First-principles data

Sc2Ti2O7 in C2/m
functional: r2SCAN+U
density: 3.42 g/cm³
energy above competing phases: 18 meV/atom

Au-Tl-Bi compound Au2TlBi2 in I4/mmm
functional: r2SCAN
calculated band gap: 0.00 eV

LiCa7Si8Te8O48 in P1
functional: r2SCANh
energy of formation: -2.22 eV per atom

cubic ZrO2 in Fm-3m
functional: r2SCAN
bulk modulus: 257 GPa
measured: ZrO2 (cubic, Fm-3m): bulk modulus 239 GPa (film, nanostructure, nanocrystalline, 5-10 nm grains, stabilizer-free, derived from indentation, nanoindentation)

sodium neptunium oxide Na2NpO4 in Pbca
functional: r2SCAN+U
calculated least direct gap: 2.43 eV

ruthenium zinc silicide Ru5ZnSi4 in P4/mmm, (001)-oriented surface
functional: r2SCAN
adsorption energy of whole N2 in r2SCAN: -1.18 eV

Mg2GeO4 in Pnma, Sb substituting for Mg
functional: the study of a defect in HSE06 (with r2SCAN's lattice and size correction)
defect's deepest level by HSE06, from the nearer band edge: 2.46 eV

titanium tungsten phosphide TiWP2 in Imm2
functional: r2SCAN
calculated band gap: 0.00 eV

magnesium niobium oxide Mg3Nb6O11 in P-3m1
functional: r2SCAN+rVV10
bulk modulus: 201 GPa

LiH5C3O4 in P21/c
functional: HSE06
calculated least direct gap: 6.73 eV

niobium aluminum carbide Nb12Al3C8 in P6_3/mcm, neutral Al vacancy
functional: r2SCAN
change of the net moment by a vacancy: 0.00 μB

Cu3TaTeSe2S in Cm
functional: HSE06+D3
net moment: 0.00 μB per atom

BaIBr in Pnma
functional: r2SCAN+rVV10
density: 5.16 g/cm³
energy above competing phases: -46 meV/atom
cohesive energy: 4.09 eV/atom
measured: BaIBr (Pnma): density 5.2 g/cm³ (single crystal, Eu-doped)

titanium zinc boride Ti2ZnB2 in Cmmm
functional: PBEsol
density: 5.56 g/cm³
energy above competing phases: -10 meV/atom
states at Fermi level: 0.30 per eV per atom

In-Sn compound In6Sn7 in R-3m, (01-18)-oriented surface
functional: RPBE
surface energy: 0.23 J/m²

cesium lithium niobium oxide Cs2LiNbO4 in Cmc2_1
functional: r2SCAN
volume: 20.4 Å³ per atom

Zr-Ni-Sn compound ZrNi4Sn in F-43m
functional: r2SCAN
energy of formation: -0.36 eV per atom

lanthanum gadolinium oxide La2GdO3 in P-3m1
functional: r2SCAN+rVV10
volume: 16.0 Å³ per atom

Cu2CdSnSe3S in Cm
functional: HSE06
calculated band gap: 0.76 eV

Nb2InC MAX phase, (0001)-oriented surface
functional: RPBE
adsorption energy of whole N2 in RPBE: -1.33 eV

yttrium zirconium nitride Y2Zr2N3 in C2/m, (31-1)-oriented surface
functional: RPBE
adsorption energy of H by RPBE: -0.77 eV
adsorption energy of OH by RPBE: -1.871 eV
adsorption energy of H less that of OH by RPBE: 1.11 eV

In2GeSe in I-42d, (102)-oriented surface
functional: r2SCAN
adsorption energy of whole CH4 in r2SCAN: -0.11 eV

Mo3Al2C in P4132, (221) surface
functional: r2SCAN
surface energy: 2.27 J/m²

tantalum cobalt boride TaCo2B4 in Immm, (112)-oriented surface, no spin
functional: r2SCAN
work function: 4.87 eV